We ran PBEsol+SOC on CoIrSr₂Si₂ in P4̄m2 and found that its density of states within about 0.2 eV of the Fermi level is 0.553 states/eV per atom. We ran DFT-LDA on MnSr₂O₃ in Immm (+1% uniaxial deformation along [010]) and found that its density of states within about 0.2 eV of the Fermi level is 0.194 states/eV per atom, its spin polarisation near the Fermi level is -31.00 % and its largest spin moment on one atom is 3.134 μB. When Au₂Ge₂BiSb in Pm (+0.5% uniaxial deformation along [001]) is calculated with WC, the density of states within about 0.2 eV of the Fermi level is 0.457 states/eV per atom. When In₂Au in Fm3̄m (-1.6% uniaxial deformation along [111]) is calculated with PBEsol+SOC, the density of states within about 0.2 eV of the Fermi level is 0.341 states/eV per atom, the mean Fermi velocity is 10.93 10⁵ m/s, the energy relative to the unstrained cell is 1.060 meV/atom and the uniaxial stress, positive in tension is -1.114 GPa. When Au₈WTa in Cmmm is calculated with vdW-DF-cx, the density of states within about 0.2 eV of the Fermi level is 0.444 states/eV per atom. When SrCaPt3Zn in R3m (at 15 GPa) is calculated with rMS-RPBEl, the density of states within about 0.2 eV of the Fermi level is 0.252 states/eV per atom. When AuCo₂Fe₂Ti in Imm2 ((001) biaxial strain, ε = +2%) is calculated with r²SCAN (remark: doubtful), the density of states within about 0.2 eV of the Fermi level is 0.607 states/eV per atom, the spin polarisation near the Fermi level is -34.41 %, the largest spin moment on one atom is 2.849 μB, the energy relative to the unstrained cell is 8.051 meV/atom and the mean in-plane stress, positive in tension is 4.683 GPa. We ran rMS-RPBEl on Ag₂Rh₃Sb in P3̄m1 and found that its density of states within about 0.2 eV of the Fermi level is 0.892 states/eV per atom. We ran WC on TiMo2Co in Imm2 and found that its density of states within about 0.2 eV of the Fermi level is 0.962 states/eV per atom, its mean Fermi velocity is 2.990 10⁵ m/s, its spin polarisation near the Fermi level is -3.21 % and its largest spin moment on one atom is 1.181 μB. We ran r²SCAN on Co2N in Pnnm (+0.8% biaxial strain in the (001) plane) and found that its density of states within about 0.2 eV of the Fermi level is 0.797 states/eV per atom, its energy relative to the unstrained cell is 1.451 meV/atom and its mean in-plane stress, positive in tension is 3.276 GPa. We ran SG4 on GaAuBa₄ in P4/mmm (remark: doubtful) and found that its density of states within about 0.2 eV of the Fermi level is 1.043 states/eV per atom. When ZnIn in C2/m is calculated with mBEEF, the density of states within about 0.2 eV of the Fermi level is 0.324 states/eV per atom and the mean Fermi velocity is 14.09 10⁵ m/s. We ran WC on Hf₂Ge in I4/mcm and found that its density of states within about 0.2 eV of the Fermi level is 0.391 states/eV per atom. We ran vdW-DF-C09 on AlCu₂Mg₂ in Immm and found that its density of states within about 0.2 eV of the Fermi level is 0.309 states/eV per atom. We ran r²SCAN on CuNiSr₂ in R3m and found that its density of states within about 0.2 eV of the Fermi level is 0.743 states/eV per atom, its Drude plasma energy (mean over directions) is 3.990 eV, its Drude plasma energy (in the basal plane) is 4.090 eV, its resistivity times mean free path, ρλ (mean over directions) is 15.91 10⁻¹⁶ Ω m² and its resistivity times mean free path, ρλ (in the basal plane) is 14.35 10⁻¹⁶ Ω m². We ran HSE03+SOC on ZnCdPdSc in F4̄3m (at the lattice parameters of ScPdAuZn) and found that its density of states within about 0.2 eV of the Fermi level is 0.478 states/eV per atom and its mean Fermi velocity is 6.297 10⁵ m/s.